Computed values

HSE12 predicts that the SrBe$_2$N$_2$(100) surface (space group I4/mcm) (11.2 Å film) has a calculated band gap of 3.10 eV.
HSE06 hybrid DFT predicts that the BaCoO$_2$(10-10) surface (space group P3$_1$21) (16.4 Å film) has a calculated band gap of 2.33 eV.
Measurements on bulk Pd2Bi (B8_1, P63/mmc) find a band gap of 0 eV (a metal, no gap). DFT (PBEsol) gives the Pd$_2$Bi(10-10) surface (space group P-62m) (6.7 Å film) a calculated band gap of 0.00 eV.
DFT (PBEsol) predicts that LaO$_3$ (space group Cmcm) has a calculated band gap of 0.00 eV.
HSE06 hybrid DFT gives the Pb$_2$O$_3$(11-20) surface (space group R-3) (5.8 Å film) a calculated band gap of 2.05 eV.
TASK predicts that the RhAsP(001) surface (space group P2$_1$) (13.7 Å film) has a calculated band gap of 0.00 eV.
HSE06 hybrid DFT gives Ti$_2$RhSi$_2$ (space group P4/mbm) a calculated band gap of 0.00 eV.
r2SCAN+rVV10 predicts that the (010) surface of LuNi (space group Pnma) (6.0 Å film) has a calculated band gap of 0.00 eV.